According to DFT-r2SCAN, an O atom (bonded to 3 In and 1 Zn; 3.92 Å from the defect) at interstitial H (charge +1; as a hydroxyl; nearest metals Zn at 2.3 Å, In at 2.6 Å, In at 2.8 Å, In at 2.9 Å and Zn at 3.2 Å) in amorphous indium-zinc oxide (1:2 In:Zn) (remark: not checked against measurements; a learned potential made the glass; without the cell's charged background, about 0.2 eV higher per unit of positive charge; with the core hole its sign may differ) has an initial-state O 1s core-level shift (CLS) from the mean O binding energy in the defect-free film of -0.08 eV and a defect-induced initial-state shift in the O 1s binding energy of the same atom of 0.07 eV.
According to DFT-r2SCAN, an O atom (bonded to 2 In and 1 Zn; to 3 In and 1 Zn without the defect; 2.11 Å from the defect) at an O vacancy holding one H (charge +1; as H on metal; the missing O was bonded to 2 In and 2 Zn; nearest metals Zn at 1.7 Å, In at 2.3 Å, Zn at 2.4 Å, In at 2.8 Å and Zn at 4.3 Å) in low-density amorphous InGaZnO4 (5.24 g/cm³) (remark: not checked against measurements; a learned potential made the glass; includes a lasting rearrangement of the glass; without the cell's charged background, about 0.2 eV higher per unit of positive charge; with the core hole its sign may differ) has an initial-state O 1s core-level shift (CLS) from the mean O binding energy in the defect-free film of -0.07 eV and a defect-induced initial-state shift in the O 1s binding energy of the same atom of -0.59 eV.
According to DFT-r2SCAN, an O atom (bonded to 3 In; 1.68 Å from the defect) at interstitial H (charge -1; as a hydroxyl; nearest metals Ga at 2.3 Å, In at 2.5 Å, In at 2.8 Å, In at 3.1 Å and In at 3.4 Å) in amorphous indium-gallium oxide (1:1 In:Ga) (remark: not checked against measurements; a learned potential made the glass; metals trap two of the electrons, and in HSE06 such forms are almost never as stable as charge +1; includes a lasting rearrangement of the glass; without the cell's charged background, about 0.2 eV higher per unit of positive charge; with the core hole its sign may differ) has an initial-state O 1s core-level shift (CLS) from the mean O binding energy in the defect-free film of 0.13 eV and a defect-induced initial-state shift in the O 1s binding energy of the same atom of 0.39 eV.
At the DFT-r2SCAN level, an O atom (bonded to 3 Ga; 2.73 Å from the defect) at interstitial H (charge -1; as H on metal; nearest metals Ga at 1.6 Å, Zn at 2.5 Å, Ga at 2.7 Å, In at 2.9 Å and In at 3.3 Å) in a-In–Ga–Zn–O with cation ratio In:Ga:Zn = 1:4:1 (remark: not checked against measurements; a learned potential made the glass; usually not the lowest form at this charge; without the cell's charged background, about 0.2 eV higher per unit of positive charge; with the core hole its sign may differ) shows an initial-state O 1s core-level shift (CLS) from the mean O binding energy in the defect-free film of -0.22 eV and a defect-induced initial-state shift in the O 1s binding energy of the same atom of -0.21 eV.